Crystal	Symmetry	Theory	Total magnetic moment per atom [μB per atom]
Cu3WAsSe3	Pma2	r2SCAN	0.00